Simulation summary

## clean NiSi(010) slab (Miller indices referred to the Pnma cell with b shortest), surface Ni atom (bonded to 5 Si, and to Al of the adsorbate; 0.1 Å below the adsorbate-free surface's top heavy atom) beside reacted AlEt3 (split into C4H10Al (on Ni) and C2H5 (on Si)), coverage 0.89 per nm²
r2SCAN ΔSCF on r2SCAN+rVV10 geometries results
remark: its lab check passed, but had no case like this; the thin slab distorts; the surface is metastable, as it has a lower form; its calibration, in a metal, may not carry over; other products may be lower
core-level Ni 2p3/2 binding energy (from the Fermi level, calibrated to one measured line): 853.19 eV